Hf2 S5 Se3 Ti2 (space group P3m1), Nb incorporated on the Hf sublattice (NbHf) (site 1 of 2), sublattice concentration 1/8 by rVV10 → substitution energy 1.62 eV
Ga2 La1 Pd5 Y1 (space group P4/mmm), neutral antisite La on the Y sublattice (LaY), 36 atoms/cell by r²SCAN+rVV10+SOC → density of states within about 0.4 eV of the Fermi level 0.488 states/eV per atom
Ti4InGeN2 (space group P-6m2), C substituting for N, 1 in 8 by DFT-r2SCAN → lattice constant a 3.059 Å, lattice constant c 13.43 Å, mean distance from the doped site to its 6 nearest neighbours 2.105 Å, change in volume per atom 0.527 %
orthorhombic LaInO3 (space group Pnma), As substituting for O (3-fold site), 1 in 24 by DSH (remark: doubtful) → calculated widest gap near the Fermi level 2.148 eV
Hf1 S2 Sn1 (space group R-3m), neutral Sn vacancy (VSn), 36 atoms/cell by DFT-PBEsol → density of states within about 0.4 eV of the Fermi level 0.404 states/eV per atom
Ga5 Hf1 Ru1 (space group P4/mmm) by DFT-PBEsol → density of states within about 0.4 eV of the Fermi level 0.364 states/eV per atom
At1 H4 N1 (space group P-43m) by DFT-PBEsol → mean electron mass 0.21 electron masses
Cs2CaZn2Se2S2 (space group C2/m) by DFT-HSE06 → calculated band gap 3.03 eV
niobium(IV) selenide (space group P-6m2), Sn incorporated on the Se sublattice (SnSe) (site 4 of 4), sublattice concentration 1/24 by rVV10 → substitution energy 1.67 eV
(10-10)-oriented Ca2 Ge3 Pd6 surface (space group P-62m), 12.6 Å thin film by SOGGA (remark: doubtful: it includes the strain energy of another functional's geometry) → surface energy 1.10 J/m²
Cd2 Cs1 Na1 Sb2 (space group P-3m1) by r²SCAN-L (remark: doubtful: it includes the strain energy of another functional's geometry) → energy of formation -0.46 eV per atom
Ga2 Ni1 Rh1 Sr1 (space group I-4m2), Co incorporated on the Rh sublattice (CoRh), sublattice concentration 1/5 by DFT-HSE06 → density of states within about 0.4 eV of the Fermi level 0.346 states/eV per atom
As1 Ga1 Si1 Te1 (space group P3m1), free-standing 2D crystal, 4-layer stack by HSE06+D3 (remark: doubtful) → calculated smallest direct gap 0.700 eV
(100)-oriented Bi2 Rh1 Y1 surface (space group P4/nmm), 11.3 Å thin film by DFT-r2SCAN → work function 4.00 eV
S1 Sb1 U1 (space group P4/nmm), Ti incorporated on the U sublattice (TiU), sublattice concentration 1/8 by DFT (LDA) → density of states within about 0.4 eV of the Fermi level 1.760 states/eV per atom, spin polarisation near the Fermi level 66.39 %, net spin moment of the cell 16.38 μB, largest spin moment on one atom 1.919 μB
Cs4 H5 K1 (space group R-3m) by PET-OMat-S (machine-learned potential) (remark: without LO-TO splitting) → top optical phonon 653 cm⁻¹
RhGe (space group Pnma), (001) surface, 9.7 Å film by DFT-PBEsol → mean distance to the nearest neighbour 2.443 Å, distance between the film's outermost nuclei 8.546 Å, shortest distance between two atoms 2.434 Å
Ba1 Ca1 (space group R-3m), Y incorporated on the Ca sublattice (YCa), sublattice concentration 1/16 by DFT-r2SCAN → density of states within about 0.4 eV of the Fermi level 1.442 states/eV per atom
Na3GaF6 (space group R-3), Zn substituting for Ga, 1 in 4 by BEEF-vdW → calculated widest gap near the Fermi level 5.806 eV, calculated gap between filled and empty levels 0.000 eV
Al2 S2 Se1 (space group C2/m) by PET-MAD-S 1.6+D3(BJ) (machine-learned potential) → shear modulus (Hill average) 22.31 GPa, Young's modulus (Hill average) 55.61 GPa, Poisson's ratio (Hill average) 0.247
Au2 O1 Rb4 (space group C2/m) by HISS+SOC → calculated band gap 1.65 eV
Au3 Ba1 Ge1, slab cut parallel to the (100) plane, film thickness ~12 Å, plane indexed on the ordered lattice, Cu replacing the outermost Au atoms by DFT-PBEsol → calculated band gap 0.00 eV
Fe1 Mn3 Mo2 (space group R-3m) by DFT-r2SCAN (remark: doubtful: the average over energy may be far from the value at the Fermi level itself, and can even change the other way) → density of states within about 0.4 eV of the Fermi level 0.995 states/eV per atom
hcp cobalt metal, Al at a substitutional site (AlCo), sublattice concentration 1/36 by MGGAC (remark: doubtful) → net spin moment of the cell 61.67 μB